Calculated properties

| Crystal | Space group | Case | Functional | Remark | Result |
|---|---|---|---|---|---|
| polar orthorhombic (Pca21) ZrO2 with Ge on 6.25% of the cation sites | - | (111) film at +2% biaxial strain, one quasi-random Zr30Ge2O64 cell, single domain, axis 1 the long one and 3 along the polarization as counted from fluorite | GGA-PBEsol | not checked against measurements | piezoelectric coefficient e$_{33}$ -2.10 C/m²; piezoelectric coefficient e$_{31}$ -2.81 C/m²; piezoelectric coefficient e$_{32}$ -2.46 C/m²; piezoelectric coefficient e$_{15}$ -0.46 C/m²; piezoelectric coefficient e$_{24}$ 1.02 C/m² |
| [Cu(C$_{2}$O$_{4}$)$_{2}$]3- (solvent: water) | - | distorted T-shaped, singlet, ligand bound by 3 carboxyl O; ligand, in any protonation state: oxalate | ωB97M-V/SMD//B3LYP-D4 with no outer waters | - | WBI_min(Cu–O_carboxyl) 0.06; maximum bond order (Wiberg) between Cu and a coordinated carboxyl O 0.23 |
| Mo$_{3}$Si | Pm$\bar{3}$n | O bound to the Mo vacancy | RPBE on rescaled r2SCAN geometries | not checked against measurements | base-10 logarithm of the number of vacancies per host atom needed to bind half of the oxygen atoms at 100 °C -28.3; base-10 logarithm of the number of vacancies per host atom needed to bind half of the oxygen atoms at 400 °C -16.0; base-10 logarithm of the number of vacancies per host atom needed to bind half of the oxygen atoms at 800 °C -10.3 |
| InP | F-43m | interstitial Cu at the coherent twin boundary on (111), a rotation twin, charge +1 | PBEsol on rescaled r2SCAN geometries (VASP) | not checked against measurements; uncertain by about 0.005 eV from the potential step across the fault | minimum segregation energy over sites in the planar fault, for the side of the polar fault on which the defect has the lower energy, negative if bound to the fault 0.001 eV |
| methylated a-SiO$_{2}$ slab modeling SiOCH, bearing 2.8 Si-CH$_{3}$ groups and 1.4 OH groups per nm² | - | reaction O-H* + RuCpEt(CO)2 → O-RuEt(CO)2* + CpH (RuCpEt(CO)2 = dicarbonyl(cyclopentadienyl)(ethyl)ruthenium) at a full inhibitor layer of (dimethylamino)trimethylsilane (bound by SiMe3(NMe2) + H* → SiC3H9* + C2H7N; 0.7 per nm²), 1.45 nm² periodic slab model | r2SCAN+rVV10 | one patch of a glass that a learned potential made; the slab may have a lower form | q$_{Bader}$ of the reacting O atom at the transition state -1.44 e; q$_{Bader}$ of the reacting H atom at the transition state 0.41 e; q$_{Bader}$ of the reacting Ru atom at the transition state 0.97 e; q$_{Bader}$ of the reacting C atom at the transition state -0.17 e |
| reaction (MeCp)* → cyclo[C(CH2)CHCHCHCH]* + H* on Rh(111) | - | - | optB88-vdW//rev-vdW-DF2 | not checked against measurements | ΔE$_{r}$ (each adsorbed species calculated separately) -0.34 eV |
| solution-phase reaction H$_{2}$O$_{2}$ + GeH$_{2}$(SiH$_{3}$)$_{2}$ → H$_{2}$O + GeH$_{2}$(SiH$_{3}$)(OSiH$_{3}$) (solvent: water) | - | undissociated solutes at 1 mol L⁻¹ in pure water, no explicit solvent molecules | r2SCAN-D4/SMD//B3LYP-D4 | checked against only a few measurements | change in Gibbs energy on reaction at 25 °C -407.7 kJ/mol |
| bare, unpassivated ($\bar{1}$11) surface of the monoclinic polymorph of ZrO$_{2}$ | - | surface Zr atom (bonded to 6 O, and to Cl of the adsorbate; 1.4 Å below the adsorbate-free surface's top heavy atom; one of 4 alike) beside the adsorbed product of the step HfCl3* → HfCl2* + Cl* (earlier: HfCl4 dissociates at its bond to Cl), areal coverage of 0.75 per square nanometer | PBEsol ΔSCF on r2SCAN+rVV10 geometries | its lab check passed, but had no case like this; the product may have lower forms; less sure for a transition metal in a compound | binding energy offset of the zirconium 3d5/2 photoemission peak from the substrate's own peak 0.15 eV |